Crystal & Symmetry & Case & Functional & Remark & Result & measured \\
\hline
ordered Sn$_{0.5}$Ge$_{0.5}$Te & No. 123 & - & GGA-PBE & - & heat of formation -0.15 eV per atom & - \\
B$_2$NP & No. 35 & - & r²SCAN+D3(BJ) & - & average electron effective mass 0.42 m_e & - \\
ordered Zr$_{0.5}$Ti$_{0.5}$Si$_2$ & No. 38 & +1% biaxial strain parallel to (001) & r²SCAN & - & density of states N(E) averaged over approximately E$_F$ ± 0.2 eV 0.218 states/eV per atom & - \\
trigonal Te & - & -0.5% biaxial strain parallel to (0001) & GGA-PBE & doubtful: the gap is so narrow that the bands may be crossed or inverted & calculated band gap 0.14 eV & unstrained Te (P3121): band gap 0.33 eV \\
HfMoCN & P3m1 & - & PET-OMAD-S (machine-learned potential) & - & elastic stiffness c44 129.4 GPa; ν$_H$ 0.255; v$_L$ (polycrystal) 6.567 km s⁻¹; isotropic aggregate V$_S$ 3.765 km s⁻¹; Debye temperature derived from elastic moduli 560.4 K & - \\
Mn-Co compound MnCo$_2$ & No. 227 & - & LDA & - & density of states N(E) averaged over approximately E$_F$ ± 0.2 eV 1.596 states/eV per atom; spin polarization P close to the Fermi level 2.23 %; maximum site-projected spin moment 3.110 μ_B & - \\
Ca2OsH6 & Fm-3m & -1% biaxial strain in the (110) plane & GGA-PBEsol & - & calculated density 5.101 g/cm³; mean nearest-neighbor separation 1.889 Å; min. Ca–1NN distance 2.502 Å; longest Ca bond length in the first coordination shell 2.542 Å; ε$_⊥$ (normal to the (110) plane) 0.596 % & - \\
Pb$_3$SnO (lead tin oxide) & No. 221 & - & MACE-MPA-0 (machine-learned potential) & - & frequency of the lowest Γ-point optical mode (negative values denote imaginary frequencies) -53.38 cm-1 & - \\